First-principles data

formula  space group  case  functional  remark  result
reaction Ir(CH2CHCHCH2)(Cp)* → Ir(Cp)* + CH2CHCHCH2* on Ir(111) precovered with 1.9 (Cp) per nm²  -  lateral cell area: 1.61 nm²  rev-vdW-DF2  the layer has a lower arrangement that the search missed; DFT didn't follow the whole path  length of the breaking Ir-C bond in the transition state 2.10 Å; imaginary frequency of the transition state (magnitude, rigid slab) 258 cm⁻¹; net adsorbate charge at the transition state from Bader analysis 0.17 e; E_ZPE(TS) − E_ZPE(IS) -0.16 eV
bare (111)-oriented silver surface  -  ordered monolayer of the thiol C11H25NS (R-SH → RS* + ½ H2, R = 11-aminoundecyl), 3.97 molecules/nm², 2 per cell  optB88-vdW on rev-vdW-DF2 geometries  this kind of calculation missed its lab check; without the metal adatoms that real thiolates bind; such changes were mostly too negative; noisy by about 0.05 eV  work function difference (coated minus uncoated) -0.67 eV
amorphous GeSe  -  one Ar atom, at one cell's bottleneck, in a ring of 7 Ge and 6 Se atoms, centred 2.15 Å from the nearest atom of the undisturbed glass, closest contact Ar to Ge 2.80 Å  r2SCAN on r2SCAN+rVV10 geometries  not checked against measurements; a learned potential made the glass; bonds of the glass change  activation energy of permeability (peak of the lowest-barrier path across the glass, gas-phase reference) 2.72 eV; overall diffusion barrier along the optimal minimum-energy path (MEP) through the glass, referenced to the lowest-energy site 2.05 eV
a-InGaZnO (In:Ga:Zn = 2:1:3)  -  Zn atom (bonded to 4 O at 1.93 to 2.16 Å) (the higher in coupling of 2 such), quenched, defect-free, sample ID 6  HSE06 on r2SCAN geometries  such values missed their lab check; a learned potential made the glass  ⁶⁷Zn NQCC (C_Q) 22.3 MHz
a-InGaZnO (In:Ga:Zn = 1:4:1)  -  In atom (bonded to 5 O at 2.08 to 2.20 Å), quenched, defect-free, sample ID 3  HSE06 on r2SCAN geometries  such values missed their lab check, which had only other elements; a learned potential made the glass  indium-115 quadrupolar coupling C_Q 250 MHz
reaction CH2* + O* → CH* + OH* on the Rh(100) surface  -  -  optB88-vdW//rev-vdW-DF2  not checked against measurements  surface reaction energy ΔE, each adsorbate in its own cell -0.82 eV
R3m InGaZnO4 with 11.1% of the Ga atoms replaced by Se (1.4×10²¹ cm⁻³)  -  Ga/Zn layer-ordered crystal, periodic neutral dopants on C_s sites, pristine r2SCAN cell, no SOC  TASK on r2SCAN geometries  not checked against measurements; another form is close in energy, and other methods may prefer it  doping-induced valence band edge shift (aligned at the host cores) -0.008 eV; spectral weight retained by the valence band edge 74 %; Se character at the top of the valence band 0.9 %; minority-minus-majority spin splitting of the valence band maximum (VBM) 0.009 eV; CBM energy of the doped crystal relative to the pristine CBM, after alignment at the host cores 0.340 eV; Bloch character retained by the conduction band edge 83 %
o-hafnium oxide  #29  In-on-Hf substitution (In_Hf), net spin moment: 0 μB for charge -1, 1 μB for charge -2  HISS  one charge is never the lowest (negative U); such values missed their lab check  vertical photoionization energy for electron emission from charge state -2 1.51 eV; E_em^vert (h⁺ capture, initial q = -2) 5.46 eV
amorphous In-Ga oxide (In:Ga = 1:1)  -  O atom (bonded to 2 In and 1 Ga; 3.45 Å from the defect) at an O vacancy (charge +2; the missing O was bonded to 1 In and 2 Ga; nearest metals Ga at 2.2 Å, Ga at 2.3 Å, In at 2.5 Å, Ga at 2.8 Å and Ga at 3.6 Å)  HSE06 on r2SCAN geometries  such values missed their lab check; a learned potential made the glass  ¹⁷O quadrupolar coupling constant C_Q 4.76 MHz
hydroxylated α-cristobalite SiO2(101) with 4.9 single silanols per nm²  -  reaction O-Ni(dmap)* + H2O → O-Ni(OH)* + Hdmap (co-reactant's ligand exchange; following O-H* + Ni(dmap)2 → O-Ni(dmap)* + Hdmap; the grafted Ni is bonded to one O of the surface; dmap = 1-dimethylamino-2-propoxo), lateral cell area of 1.63 nm²  rev-vdW-DF2//r2SCAN+rVV10  r2SCAN+rVV10 missed its lab check on barriers; a higher saddle may lie on the way; its electronic state is in doubt; the reference surface isn't in its lowest form; the reference surface relaxed to a lower form  E_TS − E(separated reactants) -0.05 eV
P21/c monoclinic phase of Hf0.5Zr0.5O2 with Ho dopants at 18.8% of cation sites and charge-neutralizing O vacancies at 4.69% of sites  -  zero pressure, one Hf13Zr13Ho6O61 SQS  r2SCAN meta-GGA  -  mean static k value at fixed strain 18.0; lowest principal static dielectric constant at constant strain 16.0; second-largest principal static permittivity at constant strain 18.6; largest principal static ε_r at constant strain 19.6
excess Mo atom in non-crystalline TiSi2O6  -  total cell charge 0, mean over cells of the lowest-energy site  r2SCAN+rVV10 on r2SCAN geometries  not checked against measurements; a learned potential made the glass; charge or spin leaves the guest in some cells; an electronic state is unsure  E_sol (ref. bulk Mo) 2.61 eV; E_sol (ref. free Mo atom) -3.38 eV
NbSi2  P6222  Si migration by the vacancy mechanism, self-diffusion  PBEsol on r2SCAN geometries  not checked against measurements; activation energies built on it missed their lab check  barrier to migration parallel to the (001) plane 0.68 eV; upper bound on the barrier to 3D long-range migration, E_m 0.83 eV
wurtzite GaN with Be on 16.7% of the cation sites and Zr on 16.7% of the cation sites  -  stress-free, one quasi-random Ga32Be8Zr8N48 cell, uniform polarization reversal through the layered hexagonal structure  HSE06 on r2SCAN+rVV10 geometries  not checked against measurements  polarization switching barrier 287.8 meV per formula unit
F⁻-induced Si–N bond scission in Si(OH)3-NHSiH3 (a cluster representing silicon nitride) in water  -  extra explicit waters: 2, etchant: 1 M, mechanism: associative, path: alternative to the lowest found  r2SCAN-D4/SMD//B3LYP-D4  this method missed its lab check; ωB97M-V's Si-N barriers are far below those from measured etch rates  overall free-energy barrier ΔG‡ (25 °C, largest climb from the reactants or any earlier minimum) 50.5 kJ mol⁻¹
amorphous In-Ga-O with In:Ga = 1:2  -  Ga atom (bonded to 4 O; to 5 O without the defect; 2.32 Å from the defect) at an O vacancy (charge 0; the missing O was bonded to 3 Ga; nearest metals Ga at 1.4 Å, Ga at 1.6 Å, Ga at 2.3 Å, In at 3.2 Å and In at 3.7 Å)  r2SCAN meta-GGA  such values missed their lab check; a learned potential made the glass; includes a lasting rearrangement of the glass  ⁷¹Ga C_Q -18.4 MHz; EFG tensor asymmetry 0.33
alpha-alumina  #167  interstitial Pt atom (Pt_i), net spin moment: 0 μB for charge +2, 1 μB for charge +1  HSE06 hybrid DFT  such energies were too low in their lab check  vertical emission energy for radiative electron capture at charge state +2 2.33 eV; vertical photoionization energy for electron emission from charge state +1 6.20 eV; E_em^vert (h⁺ capture, initial q = +1) 1.92 eV; vertical photoionization energy for hole emission from charge state +2 5.78 eV
reaction Si(OH)3-OH + H3PO4 + H3O⁺ (Si–O cleavage, aq)  -  explicit solvation by 3 extra waters, 1 molar etchant in preassociated form, associative channel  r2SCAN-D4/SMD//B3LYP-D4  this method missed its lab check; the change with temperature is unreliable  lg(k/s⁻¹) per bond from Eyring theory at 80 °C and c(preassociated etchant) = 1 mol/L 3.1; lg(k/s⁻¹) per bond from Eyring theory at 160 °C and c(preassociated etchant) = 1 mol/L 2.9
a-InGaZnO (In:Ga:Zn = 1:3:6)  -  O atom (bonded to 1 In, 1 Ga and 2 Zn; 3.11 Å from the defect) at an O vacancy (charge 0; the missing O was bonded to 3 In and 1 Zn; nearest metals In at 2.0 Å, Zn at 2.4 Å, In at 2.5 Å, In at 2.5 Å and In at 3.0 Å)  r2SCAN meta-GGA  not checked against measurements; a learned potential made the glass; it may ionize in a larger cell; with the core hole its sign may differ  initial-state O 1s core-level binding energy shift relative to the O average in the defect-free film 0.44 eV; initial-state O 1s core-level binding energy shift relative to the same atom in the defect-free structure 0.29 eV
outward migration of oxygen at the aluminum-terminated θ-CuAl2(001) surface  -  9.6 O/nm² adlayer (7/cell), weakest-bound atom, 2.15–5 Å deep → subsurface ≤ 2.15 Å deep, most stable site of each range, rest on the surface  RPBE on rescaled rev-vdW-DF2 geometries  not checked against measurements; the layer reconstructs the surface, and other reconstructions may be lower; a whole plane shifted sideways, so it may depend on the slab's size; a lower minimum on the inner side makes the barrier from there higher; not the effective barrier, as the route passes a lower minimum that would trap the atom  transition-state energy relative to the initial state, excluding zero-point energy 0.52 eV
hydrogen-terminated germanium (111) with one Ge-H bond per top-layer atom  -  etch step (*Ge)GeF3 + HF(g) + NH3(g) → *GeH + GeF4(g) + NH3(g) (HF breaking the last Ge-Ge back bond, with NH3 as the proton's relay; once the site has reacted with 2 HF), 1.25 nm² slab model  r2SCAN+rVV10  this method missed its lab check on barriers; a higher saddle may lie on the way; a lower path may exist; the saddle covers only a later part of the step  E_a (from the adsorbed state) 1.43 eV; energy of the transition state with respect to the infinitely separated reactants 0.30 eV
Ti diffusion within the Σ5 symmetric tilt grain boundary with (210) boundary plane and [001] tilt axis in fcc Cu  -  -  RPBE  the same calculation in r2SCAN missed its lab check  energy of Ti in the substitutional position above its ground-state configuration there 0.00 eV; energy of the Ti_Cu–v_Cu pair above the most favourable Ti configuration there 0.05 eV; relative energy of the Ti interstitial or interstitialcy, referenced to the most stable Ti state there 0.11 eV
amorphous HfO2 on an amorphous InGa3Zn2O8 substrate  -  added N atom (bonded to 2 O at 1.20 to 1.26 Å and 1 Hf at 2.30 Å; 0.3 Å into the amorphous HfO2 from the interface) at an O vacancy with added N (charge +5; 0.3 Å into the amorphous HfO2 from the interface) in a stack  HSE06 hybrid DFT  one small model of the interface; includes a wider rearrangement of the stack; atoms move off their sites  ground-state intrinsic atomic orbital (IAO) charge on the nitrogen atom 0.37 e
tetragonal strontium titanate  -  Tc-on-Ti substitution (Tc_Ti), charge 0, spin 3/2, about C1 symmetry, nucleus: O with 2 Ti at 1.88 to 2.04 Å and 2 Sr at 2.66 to 2.70 Å, 4.4 Å from the atom with the most spin  r2SCAN on HSE06 geometries  some of the distortion may be the host's own  ¹⁷O C_Q -0.81 MHz; spin-up minus spin-down electron count in the atom's Voronoi cell 0.006 electrons